Computed values

Task: estimate the GGA-PBE result for the (11-20) surface of CsNaF2 [R-3m] (3.8 Å film).
Answer: EA 1.00 eV

Task: estimate the HSE result for the (010) surface of In2AlAs2Sb [Imm2] (8.7 Å film).
Answer: EA 3.74 eV

Q: What does r²SCAN give for the (001) facet of β-TaNO (10.2-Å-thick slab)?
A: The EA is 5.04 eV.

Task: estimate the HSE06@PBE result for the (11-20) facet of NaNCO [R3m] (3.5-Å-thick slab).
Answer: EA 1.35 eV